{"compound": "HfTe₂/monolayer MoSSe (S side down)", "method": "r2SCAN+rVV10 with HSE06 band edges", "remark": "this method failed a lab check: a barrier's change between two contacts, against spectra", "electron barrier [eV]": 0.51, "hole barrier [eV]": 1.438}